First-principles data

r2SCAN meta-GGA run on SrRh4Sn2 in P42/mnm, No. 136 finished: ħω_p (intraband, unscreened) = 3.33 eV, minimum principal-axis bare plasma energy ħω_p,min = 2.95 eV, lowest plasmon frequency = 13.02 eV, localized surface plasmon resonance quality factor −ε1/ε2 at 633 nm = 0.05, αs (opaque sample) = 40 %, visible light transmittance of a 10 nm film = 19 %
r2SCAN meta-GGA run on CoNiRhIr in R3m finished: plasma frequency ωp = 5.40 eV, Fermi velocity vF (rms) = 4.17 ×10⁵ m/s, ρ0 × λ = 7.55 ×10⁻¹⁶ Ω m², plasma frequency along the direction where it is lowest = 2.70 eV, ωp,max = 6.33 eV, resistivity × MFP along the best axis = 5.58 ×10⁻¹⁶ Ω m²
r2SCAN meta-GGA run on Ti5Au2C3 in R-3m, No. 166 finished: optical dielectric constant (real part, 633 nm) = 3.5, imaginary part of the dielectric constant at a wavelength of 633 nm = 16
r2SCAN+rVV10 run on C15H16N2 in P-1 finished: 2p-projected electron count per C site in the occupied bands = 2.8, band center ε_2p − E_VBM of occupied C states = -5.15 eV, 1s-projected electron count per H site in the occupied bands = 0.7, band center ε_1s − E_VBM of occupied H states = -6.00 eV, 2p-projected electron count per N site in the occupied bands = 3.6, band center ε_2p − E_VBM of occupied N states = -5.18 eV